First-principles data

According to r²SCAN on HSE06 geometries, osmium in an interstitial position in Si (charge -1, spin 1/2, about D2d symmetry, nucleus: Si with 4 Si at 2.35 to 2.36 Å, 5.95 Å from the atom with the most spin, mean of 4 alike) has a ∫(ρ↑ − ρ↓) dV over the atom's Voronoi cell of -0.002 electrons. At the r²SCAN on HSE06 geometries level, a defect pair of hydrogen in an interstitial position and a silicon-on-carbon antisite in 4H-SiC (4H polytype, charge 0, spin 1/2, on the hexagonal site of C, about Cs symmetry, nucleus: C with 4 Si at 1.87 to 1.90 Å, 4.78 Å from the atom with the most spin) (remark: this charge is never the stable one) shows a ∫(ρ↑ − ρ↓) dV over the atom's Voronoi cell of 0.033 electrons.